## ZrIrSi [No. 189]
r2SCAN meta-GGA results
average Zr Bader charge: 1.66 e
average Ir Bader charge: -1.50 e
average Si Bader charge: -0.17 e

## Sc8PtGa2 [No. 12]
r2SCAN meta-GGA results
electronic DOS at the Fermi energy: 0.84 per eV per atom

## TeS [P212121]
r2SCAN+rVV10 results
hull distance: 95 meV atom⁻¹
cohesive energy: 2.70 eV per atom
density: 4.11 g/cm³
SOC-corrected formation energy: 0.097 eV per atom

## PtAg8Au2 [Immm]
r2SCAN meta-GGA results
σ_abs/V for a small spherical nanoparticle in water at λ = 400–700 nm: 32 μm²/μm³
σ_abs/V for a small spherical nanoparticle in water at λ = 700–1350 nm: 2.9 μm²/μm³